low-density amorphous InGaZnO4 (4.75 g/cm³), O atom (bonded to 1 In and 3 Zn; 3.25 Å from the defect) at interstitial H (charge +1; as a hydroxyl; nearest metals In at 2.6 Å, In at 2.6 Å, Zn at 2.8 Å, In at 2.8 Å and Zn at 3.0 Å) by r2SCAN (remark: such values missed their lab check; a learned potential made the glass) -> ¹⁷O NMR quadrupolar coupling parameter C_Q 1.75 MHz, η_Q 0.42
quartz (silicon dioxide) in No. 154, pair made of a substitutional phosphorus impurity at the silicon site and a substitutional boron impurity at the silicon site (PSi–BSi), charge +1, spin 1/2, about C1 symmetry, nucleus: B with 4 O at 1.39 to 1.51 Å, part of the defect, 1.47 Å from the atom with the most spin by HSE06 (remark: in a test radical the isotropic part was over 25% off the all-electron value) -> a_iso(¹¹B) -18.9 MHz, dipolar hyperfine coupling T of ¹¹B (A∥ = a_iso + 2T) -2.45 MHz